Calculated properties

We ran r2SCAN with spin–orbit coupling on SrRh2(P2O7)2 (space group P-1, No. 2) and found that its magnitude of the valence-band spin splitting is 0.00 meV, its VB spin-splitting coefficient α is 0.00 eV Å, its spin splitting of the conduction band is 0.00 meV and its conduction band spin splitting parameter α_c is 0.00 eV Å.
We ran r2SCAN on Hf2TiNiPd3As4 (space group Pm) and found that its free-carrier plasma frequency is 0.91 eV, its r.m.s. Fermi speed is 2.61 ×10⁵ m/s, its figure of merit ρ_0λ is 161 ×10⁻¹⁶ Ω m², its ω_p,min is 0.69 eV, its largest principal plasma frequency is 1.11 eV and its best-axis ρλ is 104 ×10⁻¹⁶ Ω m².